Simulation summary

With PET-OMAD-S (machine-learned potential), we obtain for ZrAuAl [P63/mmc] (-3% uniaxial strain along [11-20]) (remark: without LO-TO splitting) a highest optical phonon frequency at Γ of 350 cm-1. With PBEsol, we obtain for hexagonal NaAlPH [No. 186] (at 10 GPa) (remark: without LO-TO splitting) a highest optical phonon frequency at Γ of 1743 cm-1. Calculations on Ag2ZnGeTe4 [I-42m] with PET-OMat-S (machine-learned potential) (remark: without LO-TO splitting) yield a highest optical phonon frequency at Γ of 204 cm-1. With HSE06+D3, we obtain for trigonal InGa3Te3S [No. 156] ((0001) in-plane biaxial strain of +2%) (remark: without LO-TO splitting) a highest optical phonon frequency at Γ of 285 cm-1. With PBEsol, we obtain for PtSi4C4Sn [P3m1] (+0.5% biaxial strain in the (11-20) plane) (remark: without LO-TO splitting) a highest optical phonon frequency at Γ of 882 cm-1. Calculations on tetragonal RuPt intermetallic [No. 123] with PBEsol (remark: without LO-TO splitting) yield a highest optical phonon frequency at Γ of 211 cm-1. Calculations on trigonal niobium vanadium phosphide Nb3VP4 [No. 156] (keeping the Hf3VP4 lattice) with PBEsol (remark: without LO-TO splitting) yield a highest optical phonon frequency at Γ of 365 cm-1. Calculations on delta-tungsten mononitride [No. 187] ([0001], [1-100] shear strain component = +0.75%) with HSE06 (remark: without LO-TO splitting) yield a highest optical phonon frequency at Γ of 506 cm-1. With PBEsol, we obtain for hexagonal TiCu2Al intermetallic [No. 194] (remark: without LO-TO splitting) a highest optical phonon frequency at Γ of 358 cm-1. With r2SCAN+D3(BJ), we obtain for rhombohedral zirconium tin selenide ZrSn3Se8 [No. 166] (remark: without LO-TO splitting) a highest optical phonon frequency at Γ of 253 cm-1. Calculations on Hg3PtSn8 [Pm-3m] with PBEsol (remark: without LO-TO splitting) yield a highest optical phonon frequency at Γ of 135 cm-1. With r2SCAN, we obtain for tetragonal Mo8Pd intermetallic [No. 139] (remark: without LO-TO splitting) a highest optical phonon frequency at Γ of 269 cm-1.